Calculated properties

| Compound | Space group | System | Method | Remark | Result |
|---|---|---|---|---|---|
| cubic strontium fluoride | Fm-3m | +1.6% biaxial strain in the (110) plane, other dimensions held | DFT-PBEsol | - | E_strain 3.210 meV/atom; mean in-plane stress (negative in compression) 2.497 GPa |
| Cu2 F1 P1 | P-4m2 | - | DFT-PBEsol | - | ΔE_f -0.44 eV atom⁻¹ |
| AgPd2AuSb2 | P3m1 | - | MACE-MPA-0 (machine-learned potential) | - | min. optical phonon freq. at Γ (imag. as negative) 45.10 cm⁻¹ |
| Ta2NbCN2 | Cm | - | PW91 | - | D(E) averaged from about 0.4 eV below to about 0.4 eV above E_F 0.238 states/eV per atom |
| Fe2 Ni3 | P-3m1 | -3% biaxial strain in the (0001) plane | DFT-PBE | - | unit-cell parameter a 2.434 Å; shortest Ni–neighbor distance in the first coordination shell 2.434 Å |
| K2TaSbO6 | P4/mmm | - | DFT-PBEsol | - | ΔE_f -2.20 eV atom⁻¹ |
| PrZnSbO | P4/nmm | - | DFT (LDA) | - | magnetization M 0.50 μ_B/atom |
| Co1 Fe7 | Im-3m | +1% biaxial strain in the (001) plane | DFT-PBEsol | - | magnetization M 2.22 μ_B/atom |
| La5 O9 Y1 | Cm | -2.4% biaxial strain in the (010) plane | DFT-PBEsol | - | computed band gap 3.69 eV |
| S1 Se3 Sn1 Ti1 | - | two-dimensional crystal, +2% uniaxial strain along a shortest lattice vector | DFT (LDA) | - | min. optical phonon freq. at Γ (imag. as negative) 58.67 cm⁻¹ |
| Cu2 K1 Se4 Ta1 | Ama2 | +2% biaxial strain in the (010) plane | PET-MAD-S 1.6 (machine-learned potential) | - | E_strain 3.152 meV/atom; mean in-plane stress (negative in compression) 0.904 GPa |
| Hf1 Mo5 N6 | C2/m | - | rVV10 | doubtful: it includes the strain energy of another functional's geometry | ΔE_f -0.59 eV atom⁻¹ |